DFT results

* Pu₂BrCl₅ in Pm, monoclinic: r2SCAN+U E_f -2.38 eV/atom
* (UO2)2(C2O4)(OH)2·2H2O in P-1: r2SCAN+rVV10 E_f -1.89 eV/atom
* ZrTi₂Mn in P4/mmm, tetragonal: r²SCAN E_f 0.00 eV/atom
* LiLaOSe in P4/nmm: r²SCAN E_f -2.69 eV/atom
* Li₂Cu₂ThSe₄ in C2/m, monoclinic: r²SCAN E_f -1.17 eV/atom
* LiMn2SbO6 in R3: r2SCAN+U E_f -1.94 eV/atom
* BaFeAsO in P4/nmm, tetragonal: r²SCAN E_f -1.24 eV/atom
* La₃Cu₄Sn₂Ge₂ in Immm, orthorhombic: r²SCAN E_f -0.64 eV/atom
* NbFe₂Pd in P4/mmm, tetragonal: r²SCAN E_f 0.01 eV/atom
* Sr₂Ru₅Ga₉ in I4/mmm, tetragonal: r²SCAN E_f -0.39 eV/atom
* Y₂Zr₃Si₄ in P2₁/c, monoclinic: r²SCAN E_f -0.94 eV/atom
* NaUI₄ in C2/m, monoclinic: r2SCAN+rVV10 E_f -1.28 eV/atom
* MgZr5In6 in C2/m: r²SCAN E_f -0.39 eV/atom
* VMn₂Pd₅ in Pbam, orthorhombic: r²SCAN E_f -0.40 eV/atom
* HfNi2Al5 in I4/mmm: r²SCAN E_f -0.58 eV/atom
* FeAlF₆ in P3̄1c, trigonal: r2SCAN+U E_f -3.23 eV/atom